Simulation summary

[rev-vdW-DF2] CO2 on clean Al(111), associative (non-dissociative) adsorption at 0.91 nm⁻² (remark: at best metastable, as a reacted form is lower in r2SCAN+rVV10): shortest bond from adsorbate O to surface Al = 1.86 Å